First-principles data

rhombohedral La₃YS₆ in R-3, rhombohedral (temperature: 300 K) was studied in r2SCAN+rVV10, where its lattice thermal conductivity equals 3.7 W/(m K), its isotopically pure lattice thermal conductivity equals 3.7 W/(m K), its lattice thermal conductivity in 100 nm grains equals 2.1 W/(m K), its lattice thermal diffusivity equals 2.7 mm²/s, its isochoric heat capacity equals 1.34 MJ/(m³ K) and its heat capacity weighted anharmonic linewidth percent of frequency equals 1.4.
Within r2SCAN, ζ-Mn₂N is found to have a rms displacement at 298 K (Mn, a) of 0.072 Å, a rms displacement at 298 K (Mn, b) of 0.074 Å, a rms displacement at 298 K (Mn, c) of 0.074 Å, a rms displacement at 298 K (N, a) of 0.074 Å, a rms displacement at 298 K (N, b) of 0.073 Å and a rms displacement at 298 K (N, c) of 0.074 Å.
orthorhombic BaTb₂S₄ in Pnma, orthorhombic (temperature: 600 K) was studied in r2SCAN+rVV10, where its median speed (heat carriers along the best direction) equals 1.8 km/s and its median lifetime (heat carriers along the best direction) equals 5.5 ps.
Electron carriers in rhombohedral Ga₇S₁₀ in R32, rhombohedral was studied in r2SCAN with spin–orbit coupling, where its Seebeck coefficient at 600 K (doping 1e+18 per cm³) equals -675 μV/K, its Seebeck coefficient at 600 K (doping 1e+19 per cm³) equals -477 μV/K, its Seebeck coefficient at 600 K (doping 1e+20 per cm³) equals -280 μV/K and its Seebeck coefficient at 600 K (doping 1e+21 per cm³) equals -93 μV/K.